Simulation summary

Q: What does r²SCAN give for a TmNiGa4(112) slab (Cmcm, no. 63)?
A: The ΔE_ads of undissociated H2S at the r²SCAN level is -0.85 eV.

Q: What does r2SCAN+rVV10 give for SrZnF4 (I41/a)?
A: The net spin moment is 0.00 Bohr magnetons per atom.

Task: estimate the r²SCAN result for Mo15Se19 (R-3c, no. 167).
Answer: crystal density 6.15 g/cc, energy relative to competing phases 49 meV/atom, cohesion energy 4.48 eV atom⁻¹ and D(E_F) 0.49 per eV per atom

Task: estimate the r²SCAN result for Y3AgN (Pm-3m, no. 221).
Answer: formation energy per atom -0.85 eV atom⁻¹

Q: What does r²SCAN give for Ba6Si2O (P21/c)?
A: The r2SCAN electronic dielectric constant is 17.98.

Task: estimate the HSE result for ZnSO4·H2O (C2/c).
Answer: computed band-gap energy 6.71 eV

Task: estimate the r²SCAN result for a La16VSi11(001) slab (P-4, no. 81).
Answer: surface energy γ 0.91 J/m2

Q: What does r2SCAN+rVV10 give for CdInPS (R3m, no. 160)?
A: The formation energy per atom is -0.56 eV atom⁻¹.

Q: What does band alignment in G0W0 (on r2SCAN's bands) give for the (100) surface of Si4TeS3 (Pmn21)?
A: The ionization energy (G0W0) is 5.11 eV and the electron affinity χ of the lowest-energy surface from G_0W_0 is 4.69 eV.

Q: What does r2SCAN+rVV10 give for InTaSe2 (P-6m2, no. 187) (remark: with most of the surface rearranged)?
A: The degree of elongation of the equilibrium particle shape is 1, the equilibrium crystal shape (ECS) flatness is 1.91, the weighted surface energy γ̄ (Wulff shape) is 0.61 J/m2 and the energy of formation of a 5 nm nanocrystal is -0.623 eV atom⁻¹.

Q: What does r²SCAN give for Ca8Mg8(NO4)(AsO4)7F8 (C2, no. 5)?
A: The net spin moment is 0.00 Bohr magnetons per atom.

Task: estimate the r²SCAN result for PdV2O6 (C2/c).
Answer: crystal density 4.03 g/cc, energy relative to competing phases 21 meV/atom and cohesion energy 5.42 eV atom⁻¹